Calculations on the (Ga_Al–V_Al) defect complex in AlN (charge -2, spin 1/2, about Cs symmetry, nucleus: N with 4 Al at 1.89 to 1.90 Å, 2.89 Å from the atom with the most spin, mean of 2 alike) with PBEsol on HSE06 geometries yield a ¹⁴N Fermi contact hyperfine constant of 2.65 MHz, a ¹⁴N dipolar HFCC A_dip (A∥ = A_iso + 2A_dip) of 2.21 MHz, a C_Q(¹⁴N) of -0.07 MHz and a site spin magnetisation (Voronoi-cell integration) of 0.040 electrons.